Simulation summary

## Hf3Se (Cmcm), (130) face
r2SCAN results
electron work function: 3.85 eV